Calculated properties

- 4H-SiC(000-1), with one H on each top C atom, etch step (*Si)3CH + OH(g) → (*Si)3C• + H2O(g) (OH• taking H), 0.98 nm² cell: r2SCAN+rVV10 (remark: on the hexagonally stacked one of this polytype's two terraces; the gas has taken charge in one state, which semilocal DFT tends to put too low) zero-point energy correction to the pre-reaction adsorption energy 0.03 eV
- Ge(100)-(2×1), with one H on each dimer atom, after adsorbing 2.3 HCl per nm², removal of one surface atom as GeH2(g), 1.28 nm² cell: HSE06//r2SCAN+rVV10 (remark: not checked against measurements; a rebuilt layer, which a real surface needn't reach; an upper bound) removal energy at the easiest site found, with any ligands taken from the surface 2.32 eV
- a-In–Ga–Zn–O with cation ratio In:Ga:Zn = 2:1:1, O atom (neighbours Ga at 1.97 Å (which has 4 O), Ga at 1.99 Å (4 O), Zn at 2.11 Å (4 O), In at 2.30 Å (6 O); 2.21 Å from the defect) at an O vacancy (charge +2; the missing O was bonded to 1 In, 1 Ga and 1 Zn; nearest metals Ga at 2.1 Å, Zn at 2.1 Å, In at 2.3 Å, In at 3.7 Å and In at 3.8 Å): r2SCAN with a full core hole (remark: such values missed their lab check; a learned potential made the glass) change in oxygen K-edge X-ray absorption onset energy from that of the same atom without the defect 0.34 eV, O K-edge NEXAFS centroid shift referenced to the same atom without the defect 0.00 eV
- amorphous Ga-Zn mixed oxide with a molar Ga-to-Zn ratio of 1:5, Zn atom (bonded to 4 O at 1.89 to 2.08 Å), quenched structure 6, no defects: r2SCAN with semicore states (remark: such values missed their lab check; a learned potential made the glass) ⁶⁷Zn quadrupole coupling constant (C_Q) -27.5 MHz
- the gas-phase reaction [InMe2(OAc)]2 → 2 InMe2(OAc): a collision-limit estimate on ωB97M-V//PBE0-D3(BJ) (remark: not checked against measurements) log10(k∞,max/s⁻¹) at 200 °C 9.7, log10(k∞,max/s⁻¹) at 300 °C 11.4, log10(k∞,max/s⁻¹) at 400 °C 12.7
- Si(100)-(2×1), with one Br on each dimer atom, one impact of a neutral 25 eV Br atom, incident along the normal, on a line that passes 0.93 Å from Br 2.1 Å above the top and 0.70 Å from Si at the top, slab at 0 K, depths below the host's highest atom, negative above it: r2SCAN molecular dynamics (remark: one trajectory, not a mean) projectile depth at 1.2 fs -6.01 Å, projectile depth at 9.2 fs -5.38 Å, projectile depth at 17.3 fs -4.75 Å, projectile depth at 25.4 fs -4.12 Å, projectile depth at 34.1 fs -3.50 Å, projectile depth at 37 fs -3.33 Å
- RuCp2 adsorbed on a free monolayer of MoSe2, adsorbed as the whole molecule, 0.66 per square nanometre: rev-vdW-DF2//r2SCAN+rVV10 (remark: not checked against measurements) E_ads (negative for stable adsorption) -0.43 eV
- β-Si3N4 (P63/m), B on Si's site next to C on N's site, on the N site with 3 Si neighbours at a mean 1.74 Å, net spin 1 μB at charge -1 and 0 μB at charge -2, in a metastable form at charge -1: r²SCAN (remark: the pair isn't bound at some charges) configuration coordinate displacement ΔQ for the -1/-2 transition 0.93 amu^½ Å, maximum atomic displacement between charge states -1 and -2 0.08 Å
- ligand-exchange pathway from RuF5 + SiCl4 to RuClF4 + SiCl3F in the gas phase: ωB97X-D3(BJ) d(Ru-F) for the reacting bond of reactant 1 1.83 Å, Mayer bond order of the reacting Ru-F bond in the first reactant 0.89, Hirshfeld charge of Ru in the first reactant 1.02 e, second reactant's reacting Si–Cl bond length 2.02 Å, MBO of the reacting Si–Cl bond in reactant 2 1.25, Hirshfeld charge on Si in the second reactant 0.34 e
- cassiterite (tin dioxide), Cd dopant on a Sn site, charge -1, spin 1/2, about C2h symmetry, nucleus: Sn with 6 O at 1.99 to 2.08 Å, 2.04 Å from the atom with the most spin, mean of 2 alike: HSE (remark: the isotropic part lacks core polarization) smallest-magnitude principal value of the ¹¹⁹Sn hyperfine tensor 162 MHz, A(¹¹⁹Sn) principal value (middle in magnitude) 163 MHz, largest-magnitude principal value of the ¹¹⁹Sn hyperfine tensor 165 MHz
- monoclinic zirconia, Y–Ti complex (Y(Zr)–Ti(Zr)), defect charge 0, electron spin 1/2, point symmetry ~C1: DD-PBE0 on HSE06 geometries (remark: a lower, rearranged state exists) spin population summed over all O atoms 1.04 electrons, spin population summed over all Ti atoms -0.02 electrons, spin population summed over all Y atoms 0.00 electrons, spin population summed over all Zr atoms -0.03 electrons
- bare tetragonal SrTiO3(001), SrO-ended, ordered monolayer of the phosphonic acid C4H11O3P (R-PO(OH)2 → RPO3H* + H*, R = butyl, H* on a surface anion), 3.3 molecules/nm², 1 per cell: rev-vdW-DF2 (remark: protons moved, so the layer isn't quite the equation's product) number of gauche defects in the tails 0 per cell, mean count of surface attachment bonds 5 per molecule, mean bond length between adsorbate O and surface Sr 2.61 Å
- P42/nmc-phase ZrO2 whose cation sites are 3.12% Al and whose anion sites are 1.56% Cl, relaxed lattice parameters and positions (zero stress), one Zr31AlO63Cl SQS, no configurational averaging: r2SCAN+rVV10 effective coordination number (ECN) of Al 4.1, average first-shell bond length of Al 1.809 Å, effective coordination number (ECN) of Zr 6.5, average first-shell bond length of Zr 2.150 Å, effective coordination number (ECN) of O 3.2, average first-shell bond length of O 2.133 Å
- a Ge dangling bond (backed by two Ge and one O) near the interface of GeO2 on Ge(001), 0.9 Å into the Ge from interface 1, total charge 0, reaction: Ge• + HF → Ge-F + H: LC-ωPBE (remark: one path at one site in one model; the path dips below its end; not checked against measurements) ΔEFS vs. DB⁰ + HF(g) 1.28 eV
- rutile TiO2 (P42/mnm), Ru on Ti's site, charge +3, spin 1/2, about Cs symmetry, nucleus: Ti with 6 O at 1.84 to 2.11 Å, 3.09 Å from the atom with the most spin, mean of 2 alike: HSE (remark: hardly checked against measurements for such a metal) principal value of A(⁴⁷Ti) with the smallest magnitude -7.61 MHz, principal value of A(⁴⁷Ti) with the second-largest magnitude -8.52 MHz, ⁴⁷Ti hyperfine matrix eigenvalue with the largest absolute value -13.2 MHz, core contribution to A_iso(⁴⁷Ti) 0.36 MHz
- Ga2O3 in the amorphous phase, Ga atom (bonded to 5 O; 3.08 Å from the defect) at interstitial H (charge -1; as H on metal; nearest metals Ga at 1.6 Å, Ga at 2.3 Å, Ga at 3.0 Å, Ga at 3.1 Å and Ga at 3.2 Å): HSE06 on r2SCAN geometries (remark: such values missed their lab check; a learned potential made the glass; usually not the lowest form at this charge) NQCC C_Q for Ga-71 18.8 MHz
- Si-terminated Mo3Si(110) with subsurface interstitial F, weakest-bound F at 10.3 atoms/nm² (7/cell), most stable subsurface site at depth ≤ 2.15 Å, others still adsorbed: RPBE on rescaled rev-vdW-DF2 geometries (remark: the same calculation in rev-vdW-DF2 missed its lab check on pure metals; reference state: metastable, as a structure with another adatom moved lies lower) energy relative to the adsorbed state F* 4.98 eV
- La-doped m-Hf0.5Zr0.5O2 (space group P21/c), 6.25 cat.% La, with 1.56% compensating and 1.56% uncompensated vacancies on the O sites, relaxed lattice parameters and positions (zero stress), one Hf15Zr15La2O62 SQS, no configurational averaging: HSE06 on r2SCAN+rVV10 geometries (remark: not checked against measurements) highest occupied state relative to that of the ferroelectric Pca2_1 phase (anion alignment) 0.07 eV, conduction band minimum relative to that of the polar Pca21 phase (aligned at the anions) 0.09 eV
- product complex (PC) for Ir(OH)2F4 + H2O → Ir(OH)3F3 + HF (protolysis, gas phase), spin quartet: ωB97X-D3(BJ) scissile Ir–F bond distance 3.58 Å, iridium-fluorine bond order from Mayer analysis for the bond that the reaction breaks 0.03, scissile H–O bond distance 3.62 Å, hydrogen-oxygen bond order from Mayer analysis for the bond that the reaction breaks 0.00, Ir–O distance (bond formed in the reaction) 1.87 Å, Ir–O Mayer BO (bond made in the reaction) 1.15
- a-In–Ga–Zn–O with cation ratio In:Ga:Zn = 1:4:1, Ga atom (bonded to 4 O; 2.60 Å from the defect) at interstitial H (charge -1; as a hydroxyl; nearest metals Ga at 2.3 Å, Zn at 2.6 Å, Ga at 2.6 Å, In at 2.8 Å and Zn at 2.9 Å): LAK on r2SCAN geometries (remark: such values missed their lab check; a learned potential made the glass; metals trap two of the electrons, and in HSE06 such forms are almost never as stable as charge +1; includes a lasting rearrangement of the glass) NQCC C_Q for Ga-71 -19.8 MHz
- a-In–Ga–Zn–O with cation ratio In:Ga:Zn = 2:1:2, Ga atom (bonded to 5 O; to 4 O without the defect; 2.77 Å from the defect) at an O vacancy holding one H (charge +1; as H on metal; the missing O was bonded to 2 Ga and 1 Zn; nearest metals Ga at 1.7 Å, Zn at 2.1 Å, Ga at 2.8 Å, Zn at 2.9 Å and In at 3.4 Å): r²SCAN (remark: not checked against measurements; a learned potential made the glass; includes a lasting rearrangement of the glass; without the cell's charged background, about 0.2 eV higher per unit of positive charge; with the core hole its sign may differ) initial-state Ga 1s core-level binding energy shift relative to the Ga average in the defect-free film 0.59 eV, Ga 1s BE shift (initial state only, same atom, defective minus pristine) 0.49 eV
- wurtzite aluminum nitride, S–Ga complex (S(N)–Ga(Al)), ground-state configuration in each charge state: HSE (remark: not checked against measurements) relaxation volume ΔV_rel of the +1 charge state, Fermi energy at the valence band edge 13.8 Å^3, defect relaxation volume in charge state +1 at EF = E_CBM 20.8 Å^3, biaxial strain coefficient of the formation energy ((001) plane, tensile strain positive) in charge state +1, Fermi energy at the valence-band maximum -162 meV/%, strain sensitivity of the defect formation energy under [100] uniaxial tensile stress, signed minimum over orientations (q = +1, Fermi level at VBM) -62 meV/%, formation energy change per unit tensile strain under [100] uniaxial stress, highest value over orientations, q = +1, EF at the valence band maximum -55 meV/%
- cubic Zn4SeS3 (P-43m), Mo dopant on a Zn site, alloy with an ordered atomic arrangement: HSE r_min(Mo–S), charge state q = -1 2.48 Å, Mo dopant offset from the lattice site at q = -1 0.42 Å
- one Cl atom on free-standing graphene with a divacancy whose 4 rim atoms are replaced by O: transition-state theory on HSE06-D3(BJ) on r2SCAN+rVV10 geometries (remark: not checked against measurements; bonds of the sheet break open; the atom probably desorbs more easily than it passes; rough, by a factor of ten or more; no tunnelling) log₁₀(k/s⁻¹) for through-sheet barrier crossing from the landing site at 25 °C -33.4, log₁₀(k/s⁻¹) for through-sheet barrier crossing from the landing site at 400 °C -8.1
- alpha-quartz silica (P3221), Zr–Ga complex (Zr(Si)–Ga(Si)), charge 0, spin 1/2, about C1 symmetry, nucleus: O with 1 Ga at 1.93 Å and 1 Zr at 2.05 Å, with the most spin: PBEsol on HSE06 geometries (remark: HSE06, which gave the structure, may spread the hole too far) Fermi contact hyperfine coupling a_iso of ¹⁷O -20.9 MHz, anisotropic part b of the ¹⁷O hyperfine interaction (A∥ = a_iso + 2b) -87.9 MHz, oxygen-17 quadrupole coupling constant (QCC) -9.63 MHz, spin-up minus spin-down electron count in the atom's Voronoi cell 0.608 electrons
- amorphous Ga-Zn oxide (Ga:Zn = 1:2), Ga atom (bonded to 4 O at 1.83 to 1.88 Å) (the lower in coupling of 2 such), defect-free, quenched sample 6: LAK on r2SCAN geometries (remark: such values missed their lab check; a learned potential made the glass) NQCC C_Q for Ga-71 -12.6 MHz
- bare (110)-oriented Mo, band of the symmetric C-H stretch of CH3 bonded to three Mo (one mode per cell) at the reacting site after the step NMe2* → NMe* + CH3* (earlier: NMe2 is adsorbed alone), supercell cross-section 1.1 nm²: rev-vdW-DF2 (remark: the product may have lower forms) average bond length for the stretching mode 1.130 Å
- gaseous MoO2(NEt2), name: (diethylamido)dioxomolybdenum: G0W0@ωB97X-D3(BJ)//ωB97X-D3(BJ) (remark: not checked against measurements) IE of occupied level 19, numbered from the top with degenerate levels merged 21.3 eV, IE of occupied level 20, numbered from the top with degenerate levels merged 23.5 eV, IE of occupied level 21, numbered from the top with degenerate levels merged 25.1 eV, IE of occupied level 22, numbered from the top with degenerate levels merged 26.9 eV, IE of occupied level 23, numbered from the top with degenerate levels merged 27.5 eV, IE of occupied level 24, numbered from the top with degenerate levels merged 28.3 eV
- removal of CO from gaseous Cr(CO)5(OH2) to leave Cr(CO)4(OH2): B2GP-PLYP-D3(BJ)//ωB97X-D3(BJ) (remark: not checked against measurements) D_0 1.48 eV
- hydroxylated monoclinic HfO2(-111), with 2.3 terminal OH and 2.3 bridging OH per nm², reaction O-H* + InCp → O-In* + CpH (first ligand exchange), slab area 1.31 nm² per cell: transition-state theory on rev-vdW-DF2//r2SCAN+rVV10 (remark: r2SCAN+rVV10 missed its lab check on barriers; other bonds change too) log10 of the reaction rate per free site (s⁻¹) from the gas phase at 1 Torr and 100 °C 2.8, log10 of the reaction rate per free site (s⁻¹) from the gas phase at 1 Torr and 200 °C 2.6, log10 of the reaction rate per free site (s⁻¹) from the gas phase at 1 Torr and 300 °C 2.5, log10 of the reaction rate per free site (s⁻¹) from the gas phase at 1 Torr and 400 °C 2.5, log10(k/s⁻¹) from the adsorbed state at 100 °C 5.8, log10(k/s⁻¹) from the adsorbed state at 200 °C 7.4
- CH4 adsorbed on the CH3-precovered (7.8 nm⁻²), Al/Ir-terminated IrAl(110) surface, cell cross-section 1.02 nm^2: optB88-vdW//rev-vdW-DF2 (remark: the same calculation in rev-vdW-DF2 missed its lab check on clean surfaces) adsorption energy (negative values indicate binding) -0.16 eV, adsorption energy difference from the bare surface (positive if weaker) -0.01 eV
- the reaction MoOBr3* → MoOBr2* + Br* on Si-terminated Mo5Si3(110): harmonic transition-state theory on optB88-vdW//rev-vdW-DF2 (remark: the same calculation in rev-vdW-DF2 missed its lab check on barriers; the barrier may be too low, as DFT didn't follow the whole path) log10 k_fwd (s⁻¹) at 200 °C 10.0, log10 k_fwd (s⁻¹) at 300 °C 10.4, log10 k_fwd (s⁻¹) at 400 °C 10.7, log10 of the backward rate constant in site⁻¹ s⁻¹ at 300 °C and unit coverages 3.2